Calculated properties

When an orthorhombic CrB(010)/rhombohedral KPrTe2(10-11) junction, coincidence cell 2 is calculated with r2SCAN+rVV10 (remark: this method failed a lab check: work of separation), the work of separation W_sep is 1.22 J/m^2.

We ran r2SCAN+rVV10 on a cubic SrZrO3(100)/tetragonal Ba2SnO4(001) junction and found that its work of separation W_sep is 2.57 J/m^2, its minimum distance across the interface d_min is 2.12 Å and its interface dipole potential step ΔV is 1.12 eV.

When a hexagonal Ta2GaC(0001)/rhombohedral CaCN2(01-12) junction is calculated with r2SCAN+rVV10 (remark: this method failed a lab check: work of separation), the work of separation W_sep is 1.24 J/m^2.

When C2/m MgV2O6(001) on P42/mnm TiO2(101) is calculated with r2SCAN+rVV10, the work of separation W_sep is 1.66 J/m^2, the minimum distance across the interface d_min is 1.88 Å and the interface dipole potential step ΔV is -1.29 eV.